DFT results

With HISS, we obtain for an atomically thin sheet of Hf4ZrS4Se6 (Cm) (thickness of 2 layers) an ionization potential of 6.70 eV.